Formula; Case; Functional; Remark; Result
low quartz (SiO2); N_O–N_O center, charge -1, spin 1/2, about C1 symmetry, nucleus: Si with 3 O at 1.63 Å and 1 N at 1.67 Å, 1.67 Å from the atom with the most spin; HSE; "HSE06, which gave the structure, may spread the hole too far; the isotropic part lacks core polarization"; "principal ²⁹Si hyperfine value (smallest in size) 24.3 MHz; principal ²⁹Si hyperfine value (middle in size) 28.3 MHz; principal ²⁹Si hyperfine value (largest in size) 30.0 MHz"
gas-phase reaction SiH3N(C(CH3)(NCH3))(CH3) → SiH3N(C(CH3)(N))(CH3) + CH3; -; PBE0-D3(BJ); not checked against measurements; "reaction enthalpy at 298 K 324.3 kJ/mol; reaction entropy at 298 K and 1 bar 161 J/(mol K)"
diamond cubic Si; Ni_Si, net spin 0 μB at charge 0 and 1 μB at charge -1; HISS; "the spin is unsure; such values missed their lab check"; "relaxation energy (charge 0, from the geometry of charge -1) 0.21 eV; Huang Rhys factor (charge 0, from the geometry of charge -1) 11; effective phonon energy (charge 0, along the 0/-1 configuration coordinate) 18 meV; relaxation energy (charge -1, from the geometry of charge 0) 0.24 eV; Huang Rhys factor (charge -1, from the geometry of charge 0) 14; effective phonon energy (charge -1, along the 0/-1 configuration coordinate) 17 meV"
slab model of the tetragonal ZrO2 (112) surface (P42/nmc, free-standing, 8 cation layers); indexed on a 3.6 × 3.6 × 5.2 Å cell, with 3 × (O added as a peroxide) on each face per 37 Å² cell; r2SCAN+rVV10; "not checked against measurements; the k-mesh can miss a band edge"; "ionisation energy (mean of both faces) 7.23 eV; electron affinity (mean of both faces) 4.24 eV; theoretical band gap (counting any surface states) 3.00 eV"